gas-phase reaction RuO4 + B(OH)(OSiH3)2 → RuO3(OB(OSiH3)2)(OH), second reactant: a molecular model of boron's hydroxyl; surface modeled: silica by r²SCAN-D4//ωB97X-D3(BJ) (remark: not checked against measurements) => activation enthalpy at 298 K (from separated reactants, singlet path) 102.8 kJ/mol